- NbCl2Br2 [Cm, no. 8]: PBE+D3(BJ) minimum first-shell distance around Br 2.466 angstrom, maximum distance from Br to its first-shell neighbors 2.682 angstrom
- Th2N2BrCl [P2_1/m, no. 11]: r²SCAN minimum first-shell distance around Br 3.302 angstrom, maximum distance from Br to its first-shell neighbors 4.209 angstrom
- ZnN4H8Br2 [C2/m, no. 12]: r²SCAN minimum first-shell distance around Br 2.526 angstrom, maximum distance from Br to its first-shell neighbors 2.526 angstrom